Calculated properties

- amorphous HfO₂ with a surface F density of 6.7 nm⁻², reaction [C4H9S]* + MoCl5 → Cl* + [C4H9S]MoCl4 at a full inhibitor layer of butanethiol (bound by BuSH + F* → C4H9S* + HF; 4.2 per nm²), 1.19 nm² surface unit cell: rev-vdW-DF2//r²SCAN+rVV10 (remark: not checked against measurements; one patch of a glass that a learned potential made; the slab has a lower form) ΔE, separated reactants → adsorbed products -1.22 eV, ΔE_rxn (separated reactants → separated products) -0.63 eV
- bare iridium(111), reaction MoCl5 → MoCl4* + Cl* at a full inhibitor layer of (dimethylamino)trimethylsilane (bound by SiMe3(NMe2) → SiC5H14N* + ½ H2; 1.9 per nm²), 1.59 nm² surface unit cell: r²SCAN+rVV10 (remark: not checked against measurements; the inhibitors move aside, over an unknown barrier) ΔE, separated reactants → adsorbed products -2.74 eV
- amorphous MoO₃ with an OH density of 4.1 nm⁻², as a model of native Mo oxide, reaction O-H* + MoCl5 → O-MoCl4* + HCl at a full inhibitor layer of butylphosphonic acid (bound by BuPO3H2 + OH* → PC4H10O3* + H2O; 3.4 per nm²), less one molecule per cell,, 1.46 nm² surface unit cell: HSE06-D3(BJ)//r²SCAN+rVV10 (remark: not checked against measurements; includes a rearrangement of the surface; one patch of a glass that a learned potential made; the reference layer relaxed to a lower form) ΔE_rxn (separated reactants → separated products) -0.42 eV
- clean C54-TiSi₂(001) surface, reaction C4H12NSi* → CH3* + C3H9NSi* at a full inhibitor layer of bis(dimethylamino)dimethylsilane (bound by SiMe2(NMe2)2 → SiC4H12N* + C2H6N*; 1.3 per nm²), 1.57 nm² surface unit cell: optB88-vdW//r²SCAN+rVV10 (remark: r2SCAN+rVV10 missed its lab check on layers' densities and losses; the products may lie far above their lowest places; the slab has a lower form) reaction energy ΔE, products in the adsorbed state 0.52 eV
- bare Ru(0001), reaction MoOCl4 → MoCl4* + O*, 1.01 nm² cell: r²SCAN+rVV10 (remark: not checked against measurements) reaction energy before product desorption, relative to the separated reactants, with the surface annealed -5.52 eV
- bare copper(111), reaction [C3H7O]* + Ru(EtCp)2 → EtCp* + [C3H7O]Ru(EtCp) (Ru(EtCp)2 = bis(ethylcyclopentadienyl)ruthenium) at a full inhibitor layer of isopropanol (bound by iPrOH → C3H7O* + ½ H2; 3.4 per nm²), less one molecule per cell,, 1.48 nm² surface unit cell: r²SCAN+rVV10 (remark: not checked against measurements) ΔE_rxn (separated reactants → separated products) 2.16 eV
- amorphous SiO₂ with a surface F density of 4.1 nm⁻², reaction F* + Hf(MeCp)2Me(OMe) → Me* + Hf(MeCp)2F(OMe) (Hf(MeCp)2Me(OMe) = methoxo(methyl)bis(methylcyclopentadienyl)hafnium), 1.45 nm² surface unit cell: ωB97M-V//r²SCAN+rVV10 (remark: not checked against measurements; one patch of a glass that a learned potential made; the slab has a lower form) ΔE, separated reactants → adsorbed products -1.52 eV, ΔE_rxn (separated reactants → separated products) -0.73 eV, byproduct desorption energy, E_des 0.79 eV
- pristine (100) surface of TiN, reaction Mo(CO)6 → Mo(CO)5* + CO* at a full inhibitor layer of 1,3-dimethylimidazol-2-ylidene (bound by IMe → C5H7N2* + ½ H2; 3.4 per nm²), 1.78 nm² surface unit cell: r²SCAN+rVV10 (remark: not checked against measurements; a product has no bond to the surface, and might desorb; its electronic state is in doubt) ΔE, separated reactants → adsorbed products -0.80 eV
- bare platinum(111), reaction [C4H9S]* + MoCl5 → Cl* + [C4H9S]MoCl4 at a full inhibitor layer of butanethiol (bound by BuSH → C4H9S* + ½ H2; 5.4 per nm²), 1.67 nm² surface unit cell: r²SCAN+rVV10 (remark: not checked against measurements) ΔE, separated reactants → adsorbed products -1.12 eV
- bare molybdenum(110), reaction [C7H15F3NSi]* + MoCl5 → Cl* + [C7H15F3NSi]MoCl4* at a full inhibitor layer of (dimethylamino)dimethyl(3,3,3-trifluoropropyl)silane (bound by SiMe2(C2H4CF3)(NMe2) → SiC7H15NF3* + ½ H2; 2.0 per nm²), 1.54 nm² surface unit cell: optB88-vdW//r²SCAN+rVV10 (remark: not checked against measurements) ΔE, separated reactants → adsorbed products -4.07 eV
- OH/H-terminated Si₀.₅Ge₀.₅(100) (Si-OH and Ge-H on every dimer, alternating from side to side along the row), reaction Ge-H* + MoOCl4 → Ge-Cl* + MoHOCl3, 1.22 nm² surface unit cell: r²SCAN+rVV10 (remark: not checked against measurements; one random arrangement of the alloy) ΔE, separated reactants → adsorbed products -0.91 eV, ΔE_rxn (separated reactants → separated products) -0.24 eV, byproduct desorption energy, E_des 0.67 eV
- hydroxylated hexagonal La₂O₃(0001) slab with a surface OH concentration of 10.0 nm⁻², reaction O-H* + Ru(tmm)(CO)3 → O-Ru(CO)3(tmm·H)* (Ru(tmm)(CO)3 = tricarbonyl(trimethylenemethane)ruthenium), 1.20 nm² surface unit cell: ωB97M-V//r²SCAN+rVV10 (remark: not checked against measurements; the slab has a lower form; the surface has many forms, and lower ones may exist) ΔE, separated reactants → adsorbed products -0.12 eV
- bare cobalt(0001), reaction C6H9* + H2 → hexyne + H* at a full inhibitor layer of 3-hexyne (bound by hexyne → C6H9* + ½ H2; 3.4 per nm²), 1.47 nm² surface unit cell: optB88-vdW//r²SCAN+rVV10 (remark: r2SCAN+rVV10 missed its lab check on layers' densities and losses) ΔE, separated reactants → adsorbed products -0.75 eV, ΔE_rxn (separated reactants → separated products) 0.96 eV, overall energy change from isolated reactants to isolated products (with annealing of the surface) 0.90 eV, byproduct desorption energy, E_des 1.71 eV
- amorphous WO₃ with an OH density of 4.1 nm⁻², as a model of native W oxide, reaction O-H* + Hf(NMe2)4 → O-Hf(NMe2)3* + HNMe2 (Hf(NMe2)4 = tetrakis(dimethylamido)hafnium) at a full inhibitor layer of 3-hexyne (bound by hexyne + H* → C6H11*; 2.7 per nm²), 1.46 nm² surface unit cell: HSE06-D3(BJ)//r²SCAN+rVV10 (remark: not checked against measurements; a surface atom is drawn up, over an unknown barrier; its electronic state is in doubt; may be too low, as electrons probably enter the slab's coarsely sampled conduction band; one patch of a glass that a learned potential made) ΔE, separated reactants → adsorbed products 1.08 eV, ΔE_rxn (separated reactants → separated products) 0.47 eV
- Si(100)-(2×1):NH₂,H (one pair per dimer, NH₂ confined to one side of the dimer row), reaction Si-H* + Hf(MeCp)2Me(OMe) → Si-Hf(MeCp)2(OMe)* + CH4 (Hf(MeCp)2Me(OMe) = methoxo(methyl)bis(methylcyclopentadienyl)hafnium), 1.18 nm² surface unit cell: ωB97M-V//r²SCAN+rVV10 (remark: not checked against measurements; the gaseous product is hardly bound there) ΔE, separated reactants → adsorbed products -0.41 eV
- amorphous Si₃N₄ with surface densities of 4.3 NH₂ and 4.3 NH per nm², reaction N-H* + Ru(EtCp)2 → N-Ru(EtCp)* + EtCpH (Ru(EtCp)2 = bis(ethylcyclopentadienyl)ruthenium) at a full inhibitor layer of (3-aminopropyl)triethoxysilane (bound by APTES → SiC9H22NO3* + H*; 1.7 per nm²), 1.16 nm² surface unit cell: r²SCAN+rVV10 (remark: not checked against measurements; its edge-sharing tetrahedra may be unusually reactive; one patch of a glass that a learned potential made; the reference layer relaxed to a lower form; the slab has a lower form) ΔE, separated reactants → adsorbed products 1.62 eV
- 0.50 ML O/W(110) in the (2×1) phase (3-fold hollow sites), reaction MoO2Cl2 → MoO2Cl* + Cl* at a full inhibitor layer of (dimethylamino)trimethylsilane (bound by SiMe3(NMe2) → SiC3H9* + C2H6N*; 1.2 per nm²), 1.70 nm² surface unit cell: optB88-vdW//r²SCAN+rVV10 (remark: not checked against measurements) ΔE, separated reactants → adsorbed products -2.00 eV